Computed values

## SrCoGa4 (Pmma), compare: mixture
RPBE against the same mixture relaxed again results
energy in RPBE above the mixture of its competing phases: 19 meV per atom

## V5Al2C3 (R-3m), compare: mixture
RPBE against the same mixture relaxed again results
energy in RPBE above the mixture of its competing phases: 4 meV per atom

## cubic Pd3Se4 (Fd-3m), compare: mixture
RPBE against the same mixture relaxed again results
energy in RPBE above the mixture of its competing phases: 27 meV per atom

## CaCu9Ga2 (I41/amd), compare: mixture
RPBE against the same mixture relaxed again results
energy in RPBE above the mixture of its competing phases: 0.0 meV per atom

## YIn(AsO4)2 (I-4m2), compare: mixture
RPBE against the same mixture relaxed again results
energy in RPBE above the mixture of its competing phases: 11 meV per atom

## rhombohedral Ra2Mg16Ga (R3m), compare: mixture
RPBE against the same mixture results
energy in RPBE above the mixture of its competing phases: 18 meV per atom

## monoclinic Cd2Ge2SbP3 (C2), compare: mixture
RPBE against the same mixture relaxed again results
energy in RPBE above the mixture of its competing phases: 35 meV per atom

## monoclinic CaPdSi (P21/c), compare: mixture
RPBE against the same mixture relaxed again results
energy in RPBE above the mixture of its competing phases: 4 meV per atom

## hexagonal Ta5Al3C (P63/mcm), compare: mixture
RPBE against the same mixture relaxed again results
energy in RPBE above the mixture of its competing phases: 39 meV per atom

## orthorhombic YCoAl2 (Cmcm), compare: mixture
RPBE against the same mixture relaxed again results
energy in RPBE above the mixture of its competing phases: -25 meV per atom

## triclinic Lu7Nb8VC16 (P-1), compare: mixture
RPBE against the same mixture relaxed again results
energy in RPBE above the mixture of its competing phases: 35 meV per atom

## HfNb5C4 (C2/m), compare: mixture
RPBE against the same mixture relaxed again results
energy in RPBE above the mixture of its competing phases: 62 meV per atom